DFT results

## AlSb(110) on top of Ba5Sb4(001)
r2SCAN+rVV10 results
ideal work of separation: 0.536 J m-2
shortest interfacial contact distance: 2.82 Å
interface dipole potential step ΔV: 1.96 eV

## BaWO4(001) on top of BaO2(001)
r2SCAN+rVV10 results
ideal work of separation: 0.735 J m-2
shortest interfacial contact distance: 2.73 Å
interface dipole potential step ΔV: 0.564 eV

## BaF2(111) on top of BiGaO3(001)
r2SCAN+rVV10 results
ideal work of separation: 0.670 J m-2
shortest interfacial contact distance: 1.88 Å
interface dipole potential step ΔV: -0.823 eV

## Ca(100) on top of Gd2BiO2(001)
r2SCAN+rVV10 results
ideal work of separation: 2.57 J m-2
shortest interfacial contact distance: 3.17 Å
ΔΦ (Ca relative to Gd2BiO2): -2.49 eV

## Li3Sb(110) on top of CuGaSe2(110)
r2SCAN+rVV10 results
ideal work of separation: 0.732 J m-2
shortest interfacial contact distance: 2.51 Å
interface dipole potential step ΔV: -0.553 eV

## NaScO2(0001) on top of hexagonal MoTe2(0001)
r2SCAN+rVV10 results
ideal work of separation: 0.364 J m-2
shortest interfacial contact distance: 3.27 Å
interface dipole potential step ΔV: -2.38 eV

## cubic GaN(110) on top of SrMg2Bi2(10-11)
r2SCAN+rVV10 results
ideal work of separation: 1.37 J m-2
shortest interfacial contact distance: 2.04 Å
interface dipole potential step ΔV: 1.07 eV

## Pt3Ge2(101) on top of PtIn2(111)
r2SCAN+rVV10 results
ideal work of separation: 1.79 J m-2
shortest interfacial contact distance: 2.55 Å
ΔΦ (Pt3Ge2 relative to PtIn2): 0.861 eV

## Ru(0001) on BaO-terminated cubic perovskite-type BaSnO3(001)
r2SCAN+rVV10 results
remark: this method failed a lab check: a work of adhesion's change between two substrates
ideal work of separation: 0.820 J m-2
work of adhesion (limited to the metal's work of cohesion): 0.820 J m-2
Young–Dupré contact angle: 138 degrees

## Mg(0001) on top of TaN(10-11) (P-6m2)
r2SCAN+rVV10 results
ideal work of separation: 2.59 J m-2
shortest interfacial contact distance: 2.49 Å
ΔΦ (Mg relative to TaN): -0.508 eV

## YF3(010) on top of Ba3In2O6(001)
r2SCAN+rVV10 results
ideal work of separation: 0.435 J m-2
shortest interfacial contact distance: 2.72 Å
interface dipole potential step ΔV: 0.153 eV

## IrO2(110) on top of Mg3NF3(100)
r2SCAN+rVV10 results
remark: this method failed a lab check: work of separation
ideal work of separation: 1.63 J m-2

## TaO2(100) on top of WC(11-20)
r2SCAN+rVV10 results
ideal work of separation: 5.22 J m-2
shortest interfacial contact distance: 2.12 Å
ΔΦ (TaO2 relative to WC): -0.331 eV

## Pd3B(001) on top of HfGe2(010)
r2SCAN+rVV10 results
ideal work of separation: 3.14 J m-2
shortest interfacial contact distance: 2.30 Å
ΔΦ (Pd3B relative to HfGe2): 1.16 eV

## CaSnF6(01-12) on top of RuAs2(010)
r2SCAN+rVV10 results
ideal work of separation: 0.610 J m-2
shortest interfacial contact distance: 2.32 Å
interface dipole potential step ΔV: 0.371 eV

## LaCd(110) on top of Cu(111), coincidence cell 2
r2SCAN+rVV10 results
ideal work of separation: 2.52 J m-2
shortest interfacial contact distance: 2.58 Å
ΔΦ (LaCd relative to Cu): -1.70 eV